With HSE06, we obtain for a single N-for-Se substitution in a freestanding 2H-WSe2 monolayer strained in plane to εxx = εyy = +2% (remark: not checked against measurements) a formation energy when neutral (from N2 gas and solid Se) of 1.80 eV.

Calculations on Mo_W + H adatom pair in a suspended 2H-WS2 monolayer with HSE06 (remark: a lower bound, as the guest's own compounds aren't counted; not checked against measurements) yield a formation energy when neutral (W-rich, with Mo from bcc Mo and H from H2 gas) of 1.48 eV and a formation energy when neutral (S-rich, with Mo from bcc Mo and H from H2 gas) of -1.26 eV.

With rev-vdW-DF2, we obtain for substrate-free 1L 2H-MoS2 with one Zr adatom (remark: the same atoms are lower as another defect; not checked against measurements) a formation energy when neutral (from hcp Zr) of 2.93 eV.